Crystal  Space group  Method  Result
Li$_{2}$HfP$_{2}$ (0001) surface  P$\bar{3}$m1  r²SCAN+rVV10  γ$_{surf}$ 0.5 J m-2
Mg$_{4}$SiN$_{4}$  Cmcm  r²SCAN, without spin-orbit coupling, over all directions  effective mass of electrons 0.30 m_0